Calculated properties

| Formula | Space group | Functional | Remark | Formation energy from the elements [eV atom⁻¹] |
|---|---|---|---|---|
| rubidium sodium vanadium oxide RbNa2VO4 | I-42m | RPA@r2SCAN | - | -2.30 |
| intermetallic PuPt | R-3m | r2SCAN | not the ground state | -0.49 |
| Ga2Si2O7 | C2/m | SevenNet-l3i5 (machine-learned potential) | - | -2.29 |
| lanthanum cobalt silicide LaCoSi2 | Cmcm | PET-OMat-S (machine-learned potential) | - | -0.73 |
| Rb2PdF3Cl | Amm2 | PBEsol | - | -1.96 |
| A15 V3Au | - | PET-OMat-S (machine-learned potential) | - | -0.06 |
| hafnium sulfide Hf2S | P63/mmc | LDA | - | -1.27 |
| intermetallic La4RhAg2In | R-3m | GAM | doubtful: it includes the strain energy of another functional's geometry | -0.29 |
| ordered In0.25Sc0.75N | Imm2 | RPA@r2SCAN | - | -1.42 |
| NbRu5PtAl5 | I-4m2 | PBEsol | - | -0.75 |
| ordered Ga0.4Al0.6N | C2/m | PBEsol | - | -0.88 |
| intermetallic Ba2Au3 | R-3m | PBEsol | - | -0.66 |
| ordered Ta0.5Nb0.5W | Fm-3m | WC | - | -0.07 |
| ordered Si0.5Ge0.5 | P4322 | WC | doubtful: it includes the strain energy of another functional's geometry | 0.02 |
| strontium zirconium palladium antimonide Sr2ZrPd3Sb4 | P-4m2 | r2SCAN | - | -0.86 |
| intermetallic Zr5Ta | P-62m | RPA@r2SCAN | - | 0.11 |
| zirconium niobium tin selenide Zr2NbSn2Se10 | P3m1 | r2SCAN+rVV10 | - | -0.97 |
| Cr6C5 | C2/m | optB86b-vdW | doubtful: it includes the strain energy of another functional's geometry | -0.07 |
| sodium tin arsenide NaSnAs | P63mc | HSE06 | doubtful: it includes the strain energy of another functional's geometry | -0.37 |
| Sn2Ge3Si3 | Amm2 | AM05 | - | 0.10 |
| Ca2MgNi4Sn3 | P-4m2 | r2SCAN-L | doubtful: it includes the strain energy of another functional's geometry | -0.36 |
| Mg2ZrSiO6 | R3 | LDA | doubtful: it includes the strain energy of another functional's geometry | -3.25 |
| intermetallic VMoCu14 | Imm2 | PET-OMat-S (machine-learned potential) | - | 0.17 |
| cadmium mercury zinc telluride CdHg2ZnTe4 | I-4 | PBEsol | - | -0.26 |
| titanium iridium silicide Ti2IrSi2 | P4/mbm | SevenNet-0 (machine-learned potential) | - | -0.92 |
| Hf2ZrGeSe8 | Cmmm | LDA | doubtful: it includes the strain energy of another functional's geometry | -0.89 |
| TlHBr2 | I4/mcm | rSCAN | doubtful: it includes the strain energy of another functional's geometry | -0.72 |
| yttrium tantalum niobium oxide Y4Ta3NbO16 | C2 | r2SCAN | - | -3.58 |
| LuHOSe | P21/m | r2SCAN | - | -2.13 |
| tin platinum selenide SnPtSe4 | C2/m | HSE06 | doubtful: it includes the strain energy of another functional's geometry | -0.46 |
| TiPd2NiGe2 | P-4m2 | PBEsol | - | -0.38 |
| CdCoOS | P4/nmm | BLYP | - | -0.54 |